Calculated properties

vdW-DF-cx predicts that Co2Ge3La2PbSi2 [Ima2] (remark: doubtful: it includes the strain energy of another functional's geometry) has an energy of formation of -0.58 eV/atom.
rMS-RPBEl gives S2Se4Ta2Ti [P3m1] (remark: doubtful: it includes the strain energy of another functional's geometry) an energy of formation of -0.83 eV/atom.
LAK gives BaNa6P [R-3m] (remark: doubtful: it includes the strain energy of another functional's geometry) an energy of formation of -0.11 eV/atom.
optB88-vdW gives Au3TaTe4 [P-42m] (remark: doubtful: it includes the strain energy of another functional's geometry) an energy of formation of 0.00 eV/atom.
rev-vdW-DF2 predicts that HfMoS6V [P312] has an energy of formation of -1.10 eV/atom.
RPA@r²SCAN predicts that AlCoNb [P63/mmc] has an energy of formation of -0.29 eV/atom.
MS2 gives zinc selenide [P63mc] (started as P63mc (form 1)) (remark: doubtful: it includes the strain energy of another functional's geometry) an energy of formation of -0.66 eV/atom. In experiments on ZnSe (α, F-43m), the formation enthalpy is -170.5 kJ/mol (298.15 K, third-law evaluation, transpiration vapour pressure).
MACE-MPA-0 (machine-learned potential) gives cubic calcium titanate an energy of formation of -3.23 eV/atom. As measured, CaTiO3 (perovskite, Pnma) has a formation enthalpy of -1658.5 kJ/mol, or -3.4379 eV/atom (298 K).